palladium ditelluride [Pa-3]
functional: SCAN
remark: doubtful: it includes the strain energy of another functional's geometry
ΔE_f: -0.35 eV/atom
measured: PdTe2 (P-3m1): formation enthalpy -75.75 kJ/mol, or -0.2617 eV/atom (298.15 K, solution calorimetry)

MgCdAlGa3Se8 [R3m]
functional: DFT (LDA)
ΔE_f: -0.63 eV/atom

ordered Cd0.8Zn0.2S [Imm2]
functional: DFT-PBE
ΔE_f: -0.68 eV/atom

CaTaO3 [Pm-3m]
functional: optB88-vdW
ΔE_f: -3.25 eV/atom

MnSeO4 [Pnma]
functional: r²SCAN+rVV10
remark: not the ground state; doubtful: it includes the strain energy of another functional's geometry
ΔE_f: -1.25 eV/atom

ZrMoN2 [R-3m]
functional: DFT-PBE
ΔE_f: -0.94 eV/atom

HfNb2C3 [C2/m], C2/m configuration, 44% heteroatomic pairs
functional: DFT-PBE
ΔE_f: -0.76 eV/atom

Pd2Si [Pnma]
functional: SevenNet-0 (machine-learned potential)
ΔE_f: -0.68 eV/atom
measured: Pd2Si (P-62m): formation enthalpy -240.2 kJ/mol